Cu7PtP8N16 in I-4 / B3LYP / density: 5.73 g/cc / E_hull (compound itself excluded from the hull): 140 meV atom⁻¹
Pt4Cd3In in I4/mmm / r2SCAN+rVV10 / density: 15.16 g/cc / E_hull (compound itself excluded from the hull): 5 meV atom⁻¹ / cohesion energy: 4.34 eV/atom / electronic density of states at the Fermi level N(E_F): 0.22 per eV per atom
Sc2TeS2 in Fddd / r2SCAN / density: 3.83 g/cc / E_hull (compound itself excluded from the hull): 38 meV atom⁻¹ / cohesion energy: 5.15 eV/atom
Mn4FeGa in Cm / r2SCAN / density: 7.09 g/cc / E_hull (compound itself excluded from the hull): 35 meV atom⁻¹ / cohesion energy: 3.48 eV/atom / electronic density of states at the Fermi level N(E_F): 0.42 per eV per atom
TiNiAs2 in Pnma / r2SCAN / density: 7.07 g/cc / E_hull (compound itself excluded from the hull): 41 meV atom⁻¹ / cohesion energy: 4.42 eV/atom / electronic density of states at the Fermi level N(E_F): 0.49 per eV per atom
In7RhAs8S32 in I-4 / r2SCAN+rVV10 / density: 3.50 g/cc / E_hull (compound itself excluded from the hull): 129 meV atom⁻¹ / cohesion energy: 3.33 eV/atom
Rh5PbSb3 in Cmcm / r2SCAN / density: 10.03 g/cc / E_hull (compound itself excluded from the hull): 130 meV atom⁻¹ / cohesion energy: 4.47 eV/atom / electronic density of states at the Fermi level N(E_F): 0.60 per eV per atom
LiZr3Te6 in P-3m1 / r2SCAN / density: 5.89 g/cc / E_hull (compound itself excluded from the hull): 14 meV atom⁻¹ / cohesion energy: 4.32 eV/atom / electronic density of states at the Fermi level N(E_F): 0.34 per eV per atom